Computed values

Formula & Space group & Functional & Net magnetic moment [μB per atom] \\
\hline
CuCr2(P2O7)2 & P21/c & r²SCAN+U & 0.0 \\